First-principles data

formula  symmetry  case  method  remark  result
non-crystalline In-Zn oxide of metal composition In:Zn = 5:1  -  In atom (bonded to 6 O; 3.55 Å from the defect) at an O vacancy holding one H (charge +1; as H on metal; the missing O was bonded to 3 In; nearest metals In at 2.0 Å, In at 2.0 Å, In at 2.2 Å, Zn at 3.3 Å and In at 3.6 Å)  HSE06 on r²SCAN geometries  such values missed their lab check, which had only other elements; a learned potential made the glass  ¹¹⁵In quadrupolar coupling constant C_Q -296 MHz
HfSiO4  I41/amd  Al on Si's site next to Al on Si's site, charge -1, spin 1/2, about Cs symmetry, nucleus: O with 1 Al at 1.81 Å and 2 Hf at 2.19 to 2.33 Å, with the most spin  hybrid DFT (HSE06)  this charge is never the stable one  a_iso(¹⁷O) -46.3 MHz; ¹⁷O anisotropic hfi parameter (A∥ − a)/2 -121 MHz; ¹⁷O nuclear quadrupole coupling e²Qq/h -13.9 MHz; asymmetry parameter of the electric-field-gradient (EFG) tensor 0.16; ∫(ρ↑ − ρ↓) dV over the atom's Voronoi cell 0.811 electrons; net s-electron spin within the atom's projector augmented-wave sphere 0.012 electrons